First-principles data

formula; space group; system; functional; remark; result
Eu2H3Cl; P-3m1; Br substituting for Cl, 1 in 4; r2SCAN; -; "net μ_spin per cell 56 μB; maximum atom-resolved spin moment 6.755 μB"
CrB-type ScSi; -; Ir at the Si position (IrSi), substituted fraction x = 1/14; LDA; doubtful: it includes the strain energy of another functional's geometry; energy of substitution 0.54 eV
Mg5VRh6; Cmmm; (010) surface, 19.4 Å film; r2SCAN+rVV10; -; electronic DOS in a window of about ±0.2 eV centered on the Fermi energy 0.431 states/eV per atom
(10-10)-oriented Al4Fe7Ga surface; P-3m1; slab thickness = 3.5 Å; r2SCAN; -; magnetic moment per atom 1.48 Bohr magnetons per atom
Ba2GaAsO; P-1; -; HSE06; -; "theoretical max. energy gap near EF 0.382 eV; theoretical energy gap between occupied and unoccupied states 0.382 eV"
Au6Cu5; Immm; Zn at the Au position (ZnAu) (next to 5 Au and 6 Cu), substituted fraction x = 1/18; LDA; -; electronic DOS in a window of about ±0.4 eV centered on the Fermi energy 0.284 states/eV per atom
MgNi4Pt4; I4/mmm; -; PBEsol; -; magnetic moment per atom 0.22 Bohr magnetons per atom
Cu2O4Zn; R3m; neutral O monovacancy (VO) (site 2 of 4), cell size N_atoms = 28; PBEsol; -; electronic DOS in a window of about ±0.4 eV centered on the Fermi energy 0.641 states/eV per atom
Al4As5In4N2P; Cm; -; PBEsol; -; "electronic DOS in a window of about ±0.4 eV centered on the Fermi energy 0.160 states/eV per atom; mixing energy relative to In2Al2NAs3 and In2Al2NP3 in the Amm2 structure 3.152 meV per atom"
ReS4W; P-1; -; rev-vdW-DF2; -; theoretical electronic band gap 0.00 eV
Ba3NiO4; R-3c; Ga at the Ni position (GaNi), substituted fraction x = 1/4; WC; -; "net μ_spin per cell 5 μB; maximum atom-resolved spin moment 1.167 μB"
WPt2Ni2; C2/m; (110) surface, 9.5 Å film; optB88-vdW; -; electronic DOS in a window of about ±0.2 eV centered on the Fermi energy 0.856 states/eV per atom
(110)-oriented Mo8Ta surface; I4/mmm; slab thickness = 13.3 Å; TM; -; electronic DOS in a window of about ±0.2 eV centered on the Fermi energy 0.755 states/eV per atom
(11-20)-oriented CuGaSr2 surface; R3m; slab thickness = 6.5 Å; PBEsol; -; electronic DOS in a window of about ±0.2 eV centered on the Fermi energy 0.906 states/eV per atom
AuCsI4O12; C2; N at the O position (NO) (site 3 of 6), 8.33% N-doped; HSE06; -; "length of lattice vector a 14.12 Å; b lattice parameter 6.052 Å; unit cell dimension c 8.432 Å; average distance from the dopant site to its 2 nearest neighbors 1.989 Å; change in cell volume per atom 2.278 %"
AgAu2InSb2; P-4m2; neutral In vacancy, 24-atom cell; r2SCAN; -; "avg. 1NN radial relaxation around the defect (+ outward, − inward) 0.032 Å; maximum change in position of a host atom 0.156 Å"
CrAs2; C2/m; (100) surface, 15.3 Å film; vdW-DF2; -; work function 4.83 eV
Pd3Se4; R-3m; neutral Se-on-Pd antisite (SePd) (next to 6 Se), 28-site supercell, μ_Pd at the Pd-rich limit; r2SCAN+rVV10; -; defect formation energy 2.28 eV
glaserite-type K3Mo2NaO8; P-3m1; neutral F at an interstitial site (F_i), 42-atom supercell, referenced to the pure elements; HSE06; -; defect formation energy -0.74 eV
1T-PdSe2; -; neutral Pd-on-Se antisite (PdSe), 27-site supercell, μ_Se at the Se-rich limit; rVV10; -; defect formation energy 1.31 eV
W; Im-3m; Bi substitutional (BiW), substituted fraction x = 1/32; r2SCAN; -; "length of lattice vector a 3.183 Å; average distance from the dopant site to its 8 nearest neighbors 2.839 Å; change in cell volume per atom 1.156 %"
Cd2H2O3; -; nanosheet; BLYP; -; VBM depth below vacuum 3.62 eV
Sn2GeSi; Pm; neutral Ge-on-Si antisite (next to 1 Ge and 3 Sn), 24-atom cell, from the pure elements; PET-OMat-S (machine-learned potential); -; defect formation energy -0.22 eV
HfN4Y2Zr; P2/m; neutral Hf-on-Y antisite (HfY) (site 2 of 2), 32-atom supercell, referenced to the pure elements; SevenNet-l3i5 (machine-learned potential); -; defect formation energy 0.34 eV